| Formula | Symmetry | Functional | Remark | Enthalpy of mixing ΔH_mix from the P21/m end members KGeH3 and NaGeH3 [meV per atom] |
|---|---|---|---|---|
| KNaGe2H6 | Pm | PBEsol+D3(BJ) | doubtful: it includes the strain energy of another functional's geometry | 13.56 |